- Y2RuFe3 (space group P63/mmc, hexagonal), (10-10) face, 4.4 Å slab: PBEsol+DMFT maximum long-time d-shell magnetic moment in the paramagnetic phase 2.284 μB, largest instantaneous d-shell moment m_inst 2.572 μB
- Hg2GeSiAs4 (space group I-4, tetragonal), silver dopant on a mercury site (site 1 of 2), 1 of 8 replaced: SOGGA (remark: doubtful: it includes the strain energy of another functional's geometry) ΔE_sub 0.5 eV
- Sn4S3Se4Te (space group R3m), neutral Se interstitial, 24-atom cell: DFT (PBEsol) density of states within about 0.4 eV of the Fermi energy 0.244 states/eV per atom
- ordered Sn0.4Ge0.6 (space group C2/m, monoclinic), silicon dopant on a germanium site (site 2 of 3), 1 of 18 replaced: DFT-LDA density of states within about 0.4 eV of the Fermi energy 0.114 states/eV per atom
- BaTaRhO6 (space group P312, trigonal), (11-20) face, 7.9 Å slab: DFT (r2SCAN) conduction band minimum below the vacuum level 5.7 eV
- Y3Zn2Ga (space group P4/mmm), neutral O interstitial, 24-atom cell: r²SCAN+D3(BJ) density of states within about 0.4 eV of the Fermi energy 0.609 states/eV per atom
- WFe4Al (space group F-43m), neutral Al-on-W antisite, 24-atom cell: DFT (PBEsol) density of states within about 0.4 eV of the Fermi energy 0.930 states/eV per atom, DOS spin polarization near EF -7.10 %, net spin magnetisation per cell 24.2 μB, largest local magnetic moment (spin contribution) 1.631 μB
- MnPtS4 (space group P2/m, monoclinic): PBE0-1/3 computed band gap Eg 1.0 eV
- trigonal bismuth(III) fluoride, (0001) face, 3.6 Å slab: HISS (remark: doubtful: it includes the strain energy of another functional's geometry) surface energy γ 0.3 J m⁻²
- Ti4VIr3 (space group I4/mmm, tetragonal), (100) face, 6.5 Å slab: DFT (r2SCAN) magnetic moment per atom 0.5 μB/atom
- Zr2Co2Al (space group Immm, orthorhombic), (010) face, 15.6 Å slab: r²SCAN+rVV10 density of states within about 0.2 eV of the Fermi energy 0.777 states/eV per atom
- CsAuSe3 (space group C2/c, monoclinic), (001) face, 7.1 Å slab: DFT (r2SCAN) computed min. direct gap 1.842 eV